Computed values

Compound & Symmetry & System & Theory & Remark & Result \\
\hline
bare (111)-oriented iridium surface & - & O atom (bonded to H and C, and to Ir of the surface; donating an H bond to O) of intact adsorbed hexafluoroacetylacetone (enol), θ = 0.98 nm⁻² & RPBE ΔSCF on r2SCAN+rVV10 geometries & not checked against measurements & core-level O 1s binding-energy shift (relative to O bonded to H and C in gaseous Hhfac, after adding the adsorbate-free surface's work function) -2.70 eV \\
InGaZnO4 in a low-density amorphous state at 5.53 g/cm³ & - & O atom (neighbours Ga at 1.81 Å (which has 4 O), Ga at 1.86 Å (3 O), In at 2.14 Å (6 O); 3.06 Å from the defect) at an O vacancy (charge 0; the missing O was bonded to 1 Ga and 2 Zn; nearest metals Ga at 1.4 Å, Zn at 1.8 Å, Ga at 2.9 Å, Zn at 3.1 Å and Ga at 3.8 Å) & HSE06 ΔSCF on r2SCAN geometries & not checked against measurements; a learned potential made the glass & core-level O 1s binding-energy shift (relative to its element's mean in the defect-free film) -0.40 eV \\
amorphous Ga2O3 & - & O atom (neighbours Ga at 1.81 Å (which has 3 O), Ga at 1.89 Å (4 O), Ga at 1.97 Å (6 O); 2.83 Å from the defect) at an O vacancy (charge 0; the missing O was bonded to 3 Ga; nearest metals Ga at 1.3 Å, Ga at 1.8 Å, Ga at 1.9 Å, Ga at 3.2 Å and Ga at 3.4 Å) & HSE06 ΔSCF on r2SCAN geometries & not checked against measurements; a learned potential made the glass; includes a lasting rearrangement of the glass & core-level O 1s binding-energy shift (relative to its element's mean in the defect-free film) -0.45 eV \\
OH-terminated α-cristobalite SiO2(101) bearing 4.9 single Si–OH groups per square nanometer & - & O atom (in C4H12NO3Si; bonded to H and O; donating an H bond to O) of the adsorbed product of the step O-SiMe2(NMe2)* + O3 → O-SiMe(NMe2)(CH2-OOOH)* (earlier: SiMe2(NMe2)2 binds at O-H and loses NMe2 as HNMe2), θ = 0.61 nm⁻² & r2SCAN ΔSCF on r2SCAN+rVV10 geometries & not checked against measurements; the product may have lower forms; less sure, as electrons probably drifted into a level that the hole pulls down & core-level O 1s binding-energy shift (relative to O bonded to O in gaseous O3) -2.21 eV; final-state (screening) part of the O 1s shift (relative to O bonded to O in gaseous O3) -1.27 eV \\
amorphous InZnO_x (In/Zn = 5/1) & - & O atom (neighbours In at 2.15 Å (which has 5 O), In at 2.19 Å (5 O), In at 2.23 Å (5 O), In at 2.62 Å (5 O); 1.94 Å from the defect) at an O vacancy (charge 0; the missing O was bonded to 4 In; nearest metals In at 2.0 Å, In at 2.1 Å, In at 2.3 Å, In at 2.4 Å and In at 3.5 Å) & r2SCAN ΔSCF & not checked against measurements; a learned potential made the glass; it may ionize in a larger cell & core-level O 1s binding-energy shift (relative to its element's mean in the defect-free film) 0.18 eV \\
amorphous phase of In-Ga-Zn-O with 10:1:1 cation stoichiometry & - & O atom (of those within 4 Å) whose 1s level changes most at an O vacancy holding one H (charge -1; with two electrons trapped on metals) & r2SCAN ΔSCF & not checked against measurements; a learned potential made the glass; without the cell's charged background, about 0.2 eV higher per unit of positive charge; most sites may ionize in a larger cell; some sites include a lasting rearrangement of the glass; most sites are probably less stable than at charge +1 & core-level O 1s binding-energy shift (relative to its element's mean in the defect-free film, mean over 9 sites) -0.20 eV; core-level O 1s binding-energy shift (relative to its element's mean in the defect-free film, lowest of 9 sites) -0.74 eV; core-level O 1s binding-energy shift (relative to its element's mean in the defect-free film, highest of 9 sites) 0.32 eV \\
amorphous phase of In-Ga-Zn-O with 1:3:2 cation stoichiometry & - & O atom (neighbours Zn at 1.97 Å (which has 4 O), In at 2.06 Å (4 O), In at 2.08 Å (5 O); 2.55 Å from the defect) at interstitial H (charge -1; as H on metal; nearest metals Ga at 1.5 Å, Zn at 2.5 Å, In at 2.5 Å, Ga at 3.0 Å and Zn at 3.4 Å) & r2SCAN ΔSCF & not checked against measurements; a learned potential made the glass; usually not the lowest form at this charge; without the cell's charged background, about 0.2 eV higher per unit of positive charge & core-level O 1s binding-energy shift (relative to its element's mean in the defect-free film) -0.95 eV \\
HfO2 (monoclinic, (001) orientation) on SiO2 (amorphous) & - & O atom (bonded to 2 Si at 1.69 to 1.70 Å and 1 Hf at 2.32 Å; 6.4 Å from the defect's centre; 0.6 Å into the amorphous SiO2 from the interface) at interstitial H (charge +1; 0.4 Å into the amorphous SiO2 from the interface) in a stack & r2SCAN ΔSCF on HSE06 geometries & atoms' shifts narrowly missed their lab check; one small model of the interface & core-level O 1s binding-energy shift (relative to the same atom without the defect) 0.20 eV \\
Al2O3 on InGaZnO4 (both amorphous) & - & O atom (bonded to 1 Si at 1.63 Å, 1 Al at 2.03 Å and 1 Ga at 2.03 Å; bonded to the added Si; 0.9 Å into the amorphous InGaZnO4 from the interface) at Si on Ga's site with added H (charge +2; 2.2 Å into the amorphous InGaZnO4 from the interface) in a stack & r2SCAN ΔSCF on HSE06 geometries & atoms' shifts narrowly missed their lab check; one small model of the interface; includes a wider rearrangement of the stack & core-level O 1s binding-energy shift (relative to the same atom without the defect) 1.69 eV \\
SiO2 on the polar faces of 4H-SiC (model 4) & - & O atom (bonded to 1 C at 1.47 Å and 1 Si at 1.67 Å with an angle of 120°; 0.6 Å into the amorphous SiO2 from the interface at the C face (000-1) of 4H-SiC) in a stack & r2SCAN ΔSCF on HSE06 geometries & atoms' shifts narrowly missed their lab check; one small model of the interface & core-level O 1s binding-energy shift (relative to the mean line inside the amorphous SiO2) -0.58 eV \\
hydroxylated monoclinic ZrO2(-111), with 4.5 bridging OH per nm² & - & O atom (bonded to C, and to Zr of the surface) of intact adsorbed Mo(CO)6, coverage 0.75 per nm² & HSE06 ΔSCF on r2SCAN+rVV10 geometries & not checked against measurements & core-level O 1s binding-energy shift (relative to O bonded to C in gaseous hexacarbonylmolybdenum) -0.69 eV \\
amorphous phase of In-Ga-Zn-O with 3:1:2 cation stoichiometry & - & O atom (of a hydroxyl; neighbours Zn at 1.97 Å (which has 3 O), In at 2.15 Å (6 O), In at 2.35 Å (5 O); H at 1.024 Å; 1.02 Å from the defect) at an O vacancy holding two H (charge +2; as one H on metal and a hydroxyl; the missing O was bonded to 1 In, 1 Ga and 2 Zn; nearest metals Zn at 1.7 Å, Ga at 2.0 Å, Zn at 2.1 Å, In at 3.0 Å and Ga at 3.4 Å) & LAK ΔSCF on r2SCAN geometries & a learned potential made the glass; includes a lasting rearrangement of the glass; without the cell's charged background, about 0.2 eV higher per unit of positive charge & core-level O 1s binding-energy shift (relative to its element's mean in the defect-free film) 1.31 eV \\
amorphous In-Ga-Zn oxide (In:Ga:Zn = 1:3:6) & - & O atom (neighbours Ga at 1.87 Å (which has 4 O), Zn at 1.96 Å (4 O), In at 2.17 Å (6 O), Zn at 2.24 Å (5 O)), defect-free, quenched sample 3 & LAK ΔSCF on r2SCAN geometries & not checked against measurements; a learned potential made the glass & core-level O 1s binding-energy shift (relative to its element's mean in the defect-free film) 0.03 eV \\
Y2O3 on SiO2 (both amorphous) & - & O atom (bonded to 2 Si at 1.61 to 1.63 Å with an angle of 121°; 5.8 Å into the amorphous SiO2 from the interface) in a stack & HSE06 ΔSCF & atoms' shifts narrowly missed their lab check; one small model of the interface; includes this model's interface dipole & core-level O 1s binding-energy shift (relative to the mean line inside the amorphous Y2O3) 3.31 eV \\
amorphous HfO2 between TiN(001) electrodes with 5.2 more O per nm² & - & O atom (bonded to 1 Ti at 1.89 Å and 2 Hf at 2.06 to 2.26 Å; 1.9 Å into the amorphous HfO2 from the electrode's outer plane) in a stack & LAK ΔSCF on r2SCAN geometries & atoms' shifts narrowly missed their lab check; one small model of the interface; the stack has a lower, rebuilt form; the shift's zero is unsure by a few tenths of an eV & core-level O 1s binding-energy shift (relative to the mean line 3 to 5.5 Å from the metal in the amorphous HfO2) 0.08 eV \\
amorphous Al2O3 with a surface OH density of 7.2 nm⁻² & - & O atom (bonded to O and Al of the surface) of reacted atomic O (turned into HO2 (with OH from the slab, on Al)), θ = 0.90 nm⁻² & r2SCAN ΔSCF on r2SCAN+rVV10 geometries & not checked against measurements; one small patch, and a learned potential made the glass; the surface is metastable, as it has a lower form; other products may be lower; less sure, as electrons probably drifted into a level that the hole pulls down & core-level O 1s binding-energy shift (relative to O bonded to 2 H in gaseous H2O) -2.57 eV; final-state (screening) part of the O 1s shift (relative to O bonded to 2 H in gaseous H2O) -2.56 eV \\
amorphous phase of In-Ga-Zn-O with 1:1:2 cation stoichiometry & - & O atom (neighbours Zn at 1.83 Å (which has 3 O), Ga at 1.85 Å (4 O), Zn at 1.95 Å (5 O); 3.48 Å from the defect) at an O vacancy (charge +2; the missing O was bonded to 1 Ga and 2 Zn; nearest metals Zn at 2.4 Å, Zn at 2.5 Å, Ga at 3.0 Å, Zn at 3.6 Å and Zn at 3.6 Å) & LAK ΔSCF on r2SCAN geometries & not checked against measurements; a learned potential made the glass; without the cell's charged background, about 0.2 eV higher per unit of positive charge & core-level O 1s binding-energy shift (relative to its element's mean in the defect-free film) -0.08 eV \\
amorphous InGaO_x (In/Ga = 2/1) & - & O atom (neighbours Ga at 1.86 Å (which has 4 O), Ga at 1.90 Å (5 O), In at 2.28 Å (6 O), In at 2.45 Å (6 O)), defect-free, melt-quenched sample 2 & LAK ΔSCF on r2SCAN geometries & not checked against measurements; a learned potential made the glass & core-level O 1s binding-energy shift (relative to its element's mean in the defect-free film) 0.44 eV \\
baddeleyite-type HfO2 & - & defect pair of an oxygen-site vacancy and a silicon substitutional on hafnium (V_O–Si_Hf), charge -2, on the O site with 3 Hf at 2.04 to 2.14 Å, atom: O with 1 Si at 1.76 Å and 2 Hf at 2.05 to 2.17 Å, 1.8 Å from the defect & HSE06 ΔSCF on r2SCAN geometries & such values missed their lab check & core-level O 1s binding-energy shift (relative to the same site in the perfect crystal) -0.30 eV; core-level O 1s binding-energy shift (relative to the mean over O's sites in the perfect crystal) -0.56 eV \\
GaN(0001)–Al2O3 interface structure & - & O atom (bonded to 3 Al at 1.71 to 1.93 Å; 3.0 Å from the defect's centre; 2.9 Å into the amorphous Al2O3 from the interface at the N face (000-1) of GaN) at interstitial H (charge -1; 5.0 Å into the amorphous Al2O3 from the interface at the N face (000-1) of GaN) in a stack & r2SCAN ΔSCF on HSE06 geometries & atoms' shifts narrowly missed their lab check; one small model of the interface; the glass has partly ordered & core-level O 1s binding-energy shift (relative to the same atom without the defect) -0.28 eV \\
anatase TiO2 & #141 & oxygen-site vacancy (V_O), charge +2, atom: O with 3 Ti at 1.83 to 2.05 Å, 2.4 Å from the defect & HSE06 ΔSCF on r2SCAN geometries & such values missed their lab check & core-level O 1s binding-energy shift (relative to the perfect crystal) 0.78 eV \\
HfO2/Si(001) interface & - & O atom (bonded to 2 Si at 1.62 to 1.70 Å with an angle of 165°; 1.7 Å from the defect's centre; 0.1 Å into the Si from the interface) at a Si dangling bond (backed by two Si and one O) (charge -1; 0.3 Å into the Si from the interface) in a stack & PBEsol ΔSCF on HSE06 geometries & atoms' shifts narrowly missed their lab check; one small model of the interface & core-level O 1s binding-energy shift (relative to the same atom without the defect) -0.77 eV; initial-state part of the O 1s shift (relative to the same atom without the defect) -0.53 eV; final-state (screening) part of the O 1s shift (relative to the same atom without the defect) -0.24 eV \\
bare Mo(110) & - & O atom (bonded to H and C, and to 2 Mo of the surface) of intact adsorbed EtOH, coverage 0.89 per nm² & RPBE ΔSCF on r2SCAN+rVV10 geometries & not checked against measurements & core-level O 1s binding-energy shift (relative to O bonded to H and C in gaseous EtOH, after adding the adsorbate-free surface's work function) -0.54 eV \\
GeO2/Ge(001) (model 2) & - & O atom (bonded to 2 Ge at 1.75 Å with an angle of 132°; 3.6 Å from the defect's centre; 1.0 Å into the Ge from the interface) at a Ge dangling bond (backed by two O and one Ge) (charge -1; 1.5 Å into the amorphous GeO2 from the interface) in a stack & r2SCAN ΔSCF on HSE06 geometries & atoms' shifts narrowly missed their lab check; one small model of the interface & core-level O 1s binding-energy shift (relative to the same atom without the defect) -0.33 eV \\
amorphous In2O3 & - & O atom (of a hydroxyl; neighbours In at 2.21 Å (which has 5 O), In at 2.22 Å (5 O), In at 2.28 Å (5 O); H at 0.972 Å; 0.97 Å from the defect) at an O vacancy holding two H (charge +2; as one H on metal and a hydroxyl; the missing O was bonded to 4 In; nearest metals In at 2.1 Å, In at 2.5 Å, In at 2.8 Å, In at 2.9 Å and In at 3.5 Å) & HSE06 ΔSCF on r2SCAN geometries & a learned potential made the glass; without the cell's charged background, about 0.2 eV higher per unit of positive charge & core-level O 1s binding-energy shift (relative to its element's mean in the defect-free film) 2.68 eV \\
amorphous HfO2 between TaN(001) electrodes with 4.8 more O per nm² & - & O atom (bonded to 1 Ta at 1.88 Å and 1 Hf at 2.04 Å with an angle of 109°; 1.8 Å into the amorphous HfO2 from the electrode's outer plane) in a stack & LAK ΔSCF on r2SCAN geometries & atoms' shifts narrowly missed their lab check; one small model of the interface; the stack has a lower, rebuilt form; the shift's zero is unsure by a few tenths of an eV & core-level O 1s binding-energy shift (relative to the mean line 3 to 5.5 Å from the metal in the amorphous HfO2) -1.09 eV \\
amorphous InGaO_x (In/Ga = 3/1) & - & O atom (neighbours Ga at 1.91 Å (which has 5 O), Ga at 1.93 Å (5 O), In at 2.13 Å (5 O); 3.03 Å from the defect) at an O vacancy (charge 0; the missing O was bonded to 1 In and 2 Ga; nearest metals Ga at 2.0 Å, In at 2.0 Å, Ga at 2.7 Å, Ga at 3.2 Å and In at 3.5 Å) & r2SCAN ΔSCF & not checked against measurements; a learned potential made the glass & core-level O 1s binding-energy shift (relative to its element's mean in the defect-free film) 0.05 eV \\